Calculated properties

Li2Ti2O5 in P2/m
functional: r²SCAN
electronic permittivity by r2SCAN: 4.82